DFT results

Ti3ZnAl2 in P4/mmm, No. 123 by DFT-HSE06 => DOS near E_F (about ±0.2 eV) 0.581 states/eV per atom
SrOsO3 in C2/m, No. 12, (001) face, thickness t = 12.3 Å by DFT-PBEsol => electron affinity (EA) 4.10 eV
Rb2LiAsO4 in Cmc21, No. 36, F_O (site 3 of 3), 1/24 substitution by DFT-HSE06 => calculated width of the largest electronic gap close to E_F 2.261 eV, calculated E_LUMO − E_HOMO 2.261 eV, total magnetic moment per cell 1 Bohr magnetons, largest local spin magnetic moment μ_spin 0.190 Bohr magnetons
PdNiAu2Sn6 in P21/c, No. 14 by N12 => DOS near E_F (about ±0.4 eV) 0.425 states/eV per atom
Sr2AsI in R-3m, No. 166, (11-20) face, thickness t = 4.6 Å by DFT-PBEsol => calculated minimum vertical band gap 1.307 eV
BaPtZn3 in Cmc21, (010) surface, 12.0 Å film by DFT-HSE06 => calculated band-gap energy 0.00 eV
HfNb2VN4 in P3m1, No. 156 by DFT-PBEsol => bulk elastic modulus 318 GPa
RuBr3 in P63/mcm, neutral Br vacancy, 24-atom cell, Ru-rich by BEEF-vdW (remark: doubtful: it includes the strain energy of another functional's geometry) => formation energy E_f 1.31 eV
Ba6NiAu in P-31c, No. 163 by DFT-PBEsol => bulk elastic modulus 14 GPa
In2Au4BiSb in Amm2, No. 38 by PET-OMAD-S (machine-learned potential) => V/N 21.7 A^3/atom
CrMo3C2N2 in P3m1, No. 156, (11-20) face, thickness t = 5.6 Å by DFT-r2SCAN => average nearest-neighbor distance 2.015 Å, slab thickness between the outermost nuclei 4.228 Å, shortest interatomic distance 1.948 Å
MgHf2In3 in P4/mmm, No. 123, (110) face, thickness t = 6.6 Å by DFT-PBEsol (remark: doubtful) => DOS near E_F (about ±0.2 eV) 0.759 states/eV per atom
Hf4ZrS8Te2 in C2/m, No. 12, nanosheet, N = 2 layers by rVV10 => cleaving energy 0.32 J m-2
CrB-type yttrium monosilicide, Sn_Si, 1/16 substitution by mBEEF (remark: doubtful: it includes the strain energy of another functional's geometry) => energy of substitution 0.43 eV
BaOsTeO6 in P312, neutral Ba interstitial, 27-atom cell by DFT-PBEsol => total magnetic moment per cell 4.001 Bohr magnetons, largest local spin magnetic moment μ_spin 1.402 Bohr magnetons
CaScTiPt2 in I-4m2, No. 119, (100) face, thickness t = 8.7 Å by DFT-PBEsol => surface energy γ 1.41 J m-2
InSbS3 in C2/m, No. 12, nanosheet, N = 2 layers by r²SCAN+D3(BJ) => calculated band-gap energy 1.42 eV
fluorite-type PtSn2, Co_Sn, 1/16 substitution by DFT-r2SCAN (remark: doubtful) => energy of substitution 1.38 eV
Nb2V2CN3 in P3m1, No. 156 by DFT-r2SCAN => V/N 9.7 A^3/atom
Zr2PdNi3Al2 in P3m1, No. 156 by MS0 => DOS near E_F (about ±0.4 eV) 0.582 states/eV per atom
cubic BAs in F-43m, Co substituting for B, 1 in 27 by r²SCAN+rVV10 => total magnetic moment per cell 2 Bohr magnetons, largest local spin magnetic moment μ_spin 1.516 Bohr magnetons
gallium orthoniobate in I-4, No. 82, Zn_Ga, 1/4 substitution by vdW-DF-cx => total magnetic moment per cell 0.999 Bohr magnetons, largest local spin magnetic moment μ_spin 0.110 Bohr magnetons
Ni2InGa2, thin film exposing the (10-10) face, roughly 11 angstroms thick, using the ordered phase's crystallographic axes, outermost gallium atoms replaced by lead by DFT-PBEsol => calculated band-gap energy 0.00 eV
CrPdAu2 in P4/mmm, No. 123 by optB86b-vdW => DOS near E_F (about ±0.4 eV) 0.697 states/eV per atom, spin polarization near the Fermi level 78.48 %, largest local spin magnetic moment μ_spin 3.611 Bohr magnetons